Simulation summary

Crystal & Symmetry & Case & Method & Calculated band gap [eV] \\
\hline
AsDyORu & P4/nmm & - & DFT-HSE06 & 0.00 \\
Y-Ru-Ni compound Y$_{4}$Ru$_{3}$Ni & I4/mmm & - & DFT-HSE06 & 0.00 \\
Mo2SiGe3 & Cm & - & DFT-HSE06 & 0.00 \\
Sc3Zr2N4 & R-3m & (10-11) surface, 8.3 Å film & DFT-HSE06 & 0.00 \\